## Br⁻ formation via the gas-phase ion-pair process MoBr + e → Br⁻ + Mo⁺ + e
ωB97M-V//ωB97X-D3(BJ) results
remark: not checked against measurements
thermochemical onset at 0 K: 6.89 eV

## gas-phase dissociative ionization e⁻ + HfCl4(thf) → HfCl3(thf)⁺ + Cl + 2 e⁻, thf: tetrahydrofuran
r2SCAN-D4//ωB97X-D3(BJ) results
remark: not checked against measurements
thermochemical onset at 0 K: 10.48 eV

## the gas-phase dissociative ionization e⁻ + BMe(NH3) → BMe⁺ + NH3 + 2 e⁻
PBE0-D3(BJ)//ωB97X-D3(BJ) results
remark: not checked against measurements
thermochemical onset at 0 K: 9.02 eV

## gas-phase EI fragmentation pathway SiOI + e⁻ → SiI + O⁺ + 2e⁻
ωB97M-V//ωB97X-D3(BJ) results
remark: not checked against measurements
thermochemical onset at 0 K: 19.40 eV

## Cl⁻ formation from gaseous ZnCl$_{2}$(CO) by electron-induced ion-pair dissociation, leaving ZnCl(CO)⁺
r2SCAN-D4//ωB97X-D3(BJ) results
remark: not checked against measurements
thermochemical onset at 0 K: 8.05 eV

## gas-phase ion-pair formation e⁻ + Mo(NtBu)2(NMe2)2 → Mo(NtBu)(NMe2)2⁻ + NtBu⁺ (rearranged) + e⁻
ωB97M-V//ωB97X-D3(BJ) results
remark: not checked against measurements; the double hybrid and the other functionals disagree
thermochemical onset at 0 K: 10.05 eV

## dissociative electron ionisation of an isolated SiHFBrI molecule into SiFBrI⁺, atomic hydrogen and 2 outgoing electrons
PBE0-D3(BJ)//ωB97X-D3(BJ) results
remark: not checked against measurements
thermochemical onset at 0 K: 11.40 eV

## I⁻ formation via the gas-phase ion-pair process MoI + e → I⁻ + Mo⁺ + e
r2SCAN-D4//ωB97X-D3(BJ) results
remark: not checked against measurements
thermochemical onset at 0 K: 7.02 eV

## gas-phase dissociative ionization e⁻ + ZrCpCl → ZrCp⁺ + Cl + 2 e⁻
B2GP-PLYP-D3(BJ)//ωB97X-D3(BJ) results
remark: not checked against measurements
thermochemical onset at 0 K: 11.07 eV

## dissociative electron ionisation of an isolated BFCl$_{2}$ molecule into BFCl⁺, atomic chlorine and 2 outgoing electrons
r2SCAN-D4//ωB97X-D3(BJ) results
remark: not checked against measurements
thermochemical onset at 0 K: 13.06 eV

## the gas-phase dissociative electron attachment e⁻ + Et2S2 → CH3CH2SSCH2CH2 + H⁻, parent molecule: diethyl disulfide
r2SCAN-D4//ωB97X-D3(BJ) results
remark: not checked against measurements
thermochemical onset at 0 K: 3.34 eV

## gas-phase dissociative ionization e⁻ + Zr(SiH3)(OMe)3 → Zr(SiH3)(OMe)2⁺ + OCH3 + 2 e⁻
ωB97M-V//ωB97X-D3(BJ) results
remark: not checked against measurements
thermochemical onset at 0 K: 11.23 eV